Computed values

At the rev-vdW-DF2 level, the band of the O-H stretch of OH bonded to Hf (the 3rd highest in wavenumber of 3 such; one mode per cell) at the reacting site before the step Hf-O-H* + ZnEt2 → Hf-O-ZnEt* + C2H6 (earlier: HfCl4 binds at O-H and loses Cl as HCl, then H2O replaces the grafted group's Cl with OH, releasing HCl (three times)) on OH-terminated α-cristobalite SiO2(101) with 4.9 single Si-OH groups per nm² (supercell cross-section 1.6 nm²) shows a mean length of the bonds involved in the stretch of 0.973 Å.